Calculated properties

crystal & system & functional & remark & result \\
\hline
breaking of the silicon-silicon bond in SiH$_{2}$(SiH$_{3}$)-SiH$_{3}$ (a molecular model of silicon) by the F⁻ ion in water & microsolvated by 6 extra waters, 1 mol/L etchant, associative route & ωB97M-V/SMD//B3LYP-D4 & this method missed its lab check; no saddle was found, so a constrained structure stands in for it & E$_{el}$(TS2, Si–Si breaking) − E$_{el}$(separated reactants) 49.4 kJ mol⁻¹; ΔE$_{el}$(TS3, Si–O formation) vs. separated reactants 53.4 kJ mol⁻¹ \\
cleavage of the Si–O bond by H$_{3}$PO$_{4}$ in water for the Si(OH)$_{3}$-OSi(OH)$_{3}$ cluster model of SiO$_{2}$ & without additional explicit water molecules, etchant 1 mol L⁻¹, associative route & ωB97M-V/SMD//B3LYP-D4 & this method missed its lab check; the vibrations don't confirm a saddle & ΔE$_{elec}$ of the Si–O bond-breaking transition state TS2 vs. separated reactants 4.7 kJ mol⁻¹ \\
wet-etch reaction in which aqueous HF$_{2}$⁻ breaks the Si-Si bond of silicon modeled as a SiH(SiH$_{3}$)$_{2}$-SiH$_{3}$ cluster & A-type (associative) path, +1 explicit H2O, 1 M etchant & ωB97M-V/SMD//B3LYP-D4 & this method missed its lab check; no saddle was found, so a constrained structure stands in for it; with so few waters the separated reactants lie too high, so the etchant seems too reactive & E$_{el}$(TS2, Si–Si breaking) − E$_{el}$(separated reactants) 68.5 kJ mol⁻¹ \\
wet-etch hydrolysis of the Si-O bond of Si(CH$_{2}$NH$_{2}$)(OH)$_{2}$-OSiH$_{3}$ by water with H$_{3}$PO$_{4}$ as helper (cluster stand-in for a low-k film or silane monolayer) & microsolvated by 3 extra waters, 1 mol/L etchant, associative route & ωB97M-V/SMD//B3LYP-D4 & this method missed its lab check & ΔE(TS2, H transfer) relative to separated reactants -59.5 kJ mol⁻¹; electronic energy ΔE of intermediate 2 (adduct) referenced to the free reactants -69.0 kJ mol⁻¹; E$_{elec}$ of the Si–O cleavage/H-transfer transition state TS3 relative to the sum of the isolated reactant energies -54.7 kJ mol⁻¹ \\
the aqueous cleavage of the Ti-O bond of Ti(OH)3-OTi(OH)3 (a cluster model of TiO2) by F⁻ & 3 further explicit waters, etchant at 1 mol/L, a path on which the metal first binds the new group & ωB97M-V/SMD//B3LYP-D4 & this method missed its lab check; includes the metal's uptake of water; the metal may hold too few waters; forms with a further bridge, which can be much lower, were left out & ΔE$_{elec}$ of the Ti–O bond-breaking transition state TS2 vs. separated reactants -72.5 kJ mol⁻¹; electronic energy of the post-reactive complex measured from the reactants at infinite separation -93.1 kJ mol⁻¹ \\
the aqueous cleavage of the Sn-O bond of Sn(CH3)2(OH)-OSn(OH)2CH3 (a cluster model of a tin-oxo resist) by F⁻ & 3 further explicit waters, etchant at 1 mol/L, a path on which the metal first binds the new group & ωB97M-V/SMD//B3LYP-D4 & this method missed its lab check; no saddle was found, so a constrained structure stands in for it; includes the metal's uptake of water; the metal may hold too few waters; forms with a further bridge, which can be much lower, were left out & ΔE$_{elec}$ of the Sn–O bond-breaking transition state TS2 vs. separated reactants -58.1 kJ mol⁻¹ \\
aqueous cleavage of the Sn-O bond of Sn(CH3)(OH)2-OSn(OH)2CH3 (a cluster model of a tin-oxo resist) by oxalic acid & with 3 extra explicit water molecules and 1 M etchant, route where the new group first attaches to the metal & ωB97M-V/SMD//B3LYP-D4 & this method missed its lab check; the vibrations don't confirm a saddle; includes the metal's uptake of water; the metal may hold too few waters; forms with a further bridge, which can be much lower, were left out & electronic energy of the second transition state (formation of the Sn–O bond) with respect to the isolated reactants -117.2 kJ mol⁻¹ \\
the aqueous cleavage of the Si-Ge bond of SiH2(GeH3)-GeH3 (a cluster model of SiGe) by F⁻ & 4 further explicit waters, etchant at 1 mol/L, associative path & ωB97M-V/SMD//B3LYP-D4 & this method missed its lab check; no saddle was found, so a constrained structure stands in for it & ΔE$_{elec}$ of the Si–Ge bond-breaking transition state TS2 vs. separated reactants 13.7 kJ mol⁻¹; ΔE$_{el}$(TS3, Si–O formation) vs. separated reactants 16.2 kJ mol⁻¹ \\